First-principles data

## orthorhombic Pca2₁ HfO2, coherently strained (011) film, 0% biaxial, single ferroelectric domain, 1-axis long, 3-axis parallel to the fluorite-referenced polarization
r2SCAN results
remark: not checked against measurements
piezoelectric stress constant e33: -1.28 C/m2
piezoelectric stress constant e31: -1.81 C/m2
piezoelectric stress constant e32: -1.45 C/m2
piezoelectric stress constant e15: -0.29 C/m2
piezoelectric stress constant e24: 0.63 C/m2